{"compound": "beta-tridymite SiO2", "space_group": "P63/mmc", "system": "-2.4% biaxial strain in the (0001) plane", "method": "PBEsol", "remark": "doubtful", "hole mass (harmonic mean over directions) [m_e]": 1.384}
{"compound": "ordered Ta₁.₅Nb₀.₅O₅", "space_group": "Pm, #6", "system": "-1.6% biaxial strain in the (001) plane", "method": "LDA", "hole mass (harmonic mean over directions) [m_e]": 2.099, "mean in-plane stress, positive in tension [GPa]": -7.050}
{"compound": "ordered Ga₀.₂Al₀.₈P", "space_group": "Imm2, #44", "system": "+1% uniaxial strain along [010], other dimensions held", "method": "LAK", "hole mass (harmonic mean over directions) [m_e]": 0.361}
{"compound": "cotunnite-type CaH₂", "method": "WC", "hole mass (harmonic mean over directions) [m_e]": 1.794}
{"compound": "GaAl₂B₃N₆", "space_group": "P3m1, #156", "system": "+4.5% shear strain between [11-20] and [1-100]", "method": "r2SCAN", "hole mass (harmonic mean over directions) [m_e]": 0.714, "energy relative to the unstrained cell [meV/atom]": 5.952, "shear stress [GPa]": 4.698}
{"compound": "ordered SnZr₀.₅Ti₀.₅O₃", "space_group": "Pmm2, #25", "system": "+3% uniaxial strain along [001], other dimensions held", "method": "optB88-vdW", "remark": "doubtful", "hole mass (harmonic mean over directions) [m_e]": 0.602}
{"compound": "LaYAl₂O₆", "space_group": "I4̄2m, #121", "method": "AM05", "hole mass (harmonic mean over directions) [m_e]": 1.082}
{"compound": "ordered PbS₀.₂₅Se₀.₇₅", "space_group": "Pmm2, #25", "method": "SCAN", "remark": "doubtful", "hole mass (harmonic mean over directions) [m_e]": 0.134}